According to rigid-ion Morse (force field), SnSc2BaO6 (P4/mmm) has a lowest optical phonon at the zone centre (negative if imaginary) of -182.6 cm⁻¹.

According to PBEsol, wurtzite HgTe (+1.5% biaxial strain in the (11-20) plane, other dimensions held) has a lowest optical phonon at the zone centre (negative if imaginary) of 19.81 cm⁻¹.

According to PBEsol, SnGeSi2O8 (Imm2) has a lowest optical phonon at the zone centre (negative if imaginary) of 114.4 cm⁻¹, a mean electronic relative permittivity of 3.958 and a long-wavelength refractive index (mean over directions) of 1.989.

According to GFN1-xTB (tight binding), Ga7N6As (R3m) has a lowest optical phonon at the zone centre (negative if imaginary) of 29.49 cm⁻¹.

According to PBEsol, MgZn4O5 (C2/m) (-1.5% biaxial strain in the (001) plane, other dimensions held) has a lowest optical phonon at the zone centre (negative if imaginary) of 127.9 cm⁻¹, a mean electronic relative permittivity of 4.814 and a long-wavelength refractive index (mean over directions) of 2.194.

At the SevenNet-0 (machine-learned potential) level, Hg2Cd2SeTe3 (Pm) shows a lowest optical phonon at the zone centre (negative if imaginary) of 12.40 cm⁻¹.

According to PBE, wurtzite MgTe (-1% biaxial strain in the (0001) plane) has a lowest optical phonon at the zone centre (negative if imaginary) of 38.50 cm⁻¹ and a mean electronic relative permittivity of 5.486.

According to SevenNet-l3i5 (machine-learned potential), Sn2ZrCu2Ca (R3m) has a lowest optical phonon at the zone centre (negative if imaginary) of 81.79 cm⁻¹.

According to PET-OMat-S (machine-learned potential), Cu2O (Pn-3m) (+1.5% shear strain between [001] and [110]) has a lowest optical phonon at the zone centre (negative if imaginary) of 36.98 cm⁻¹.

At the PBE level, AlN (+1.5% biaxial strain in the (0001) plane, other dimensions held) shows a lowest optical phonon at the zone centre (negative if imaginary) of 240.0 cm⁻¹ and a mean electronic relative permittivity of 4.603. When unstrained AlN (P63mc) is measured, the electronic permittivity is 4.6.

At the PET-OMat-S (machine-learned potential) level, a nanosheet of BiAgCl4 shows a lowest optical phonon at the zone centre (negative if imaginary) of 21.13 cm⁻¹.

At the GFN1-xTB (tight binding) level, Ga4Al4NP7 (Cm) shows a lowest optical phonon at the zone centre (negative if imaginary) of 58.04 cm⁻¹.

At the PET-OMAD-S (machine-learned potential) level, corundum-type In2O3 (R-3c) (+2% biaxial strain in the (0001) plane) shows a lowest optical phonon at the zone centre (negative if imaginary) of 121.4 cm⁻¹.

At the PET-OMAD-S (machine-learned potential) level, GeSb2Se2Te2 (I-4m2) shows a lowest optical phonon at the zone centre (negative if imaginary) of -115.0 cm⁻¹.

At the PBE level, ZnCdTe2 (R3m) (on the lattice of HgZnTe2) shows a lowest optical phonon at the zone centre (negative if imaginary) of 35.02 cm⁻¹.

At the PBE+D3(BJ) level, InGa3S4 (P3m1) shows a lowest optical phonon at the zone centre (negative if imaginary) of 21.66 cm⁻¹.